First-principles data

According to DFT-PBE, I substituting for Te in Ca3CTe [Pm-3m] (1 in 7) has a substitution energy of 1.13 eV.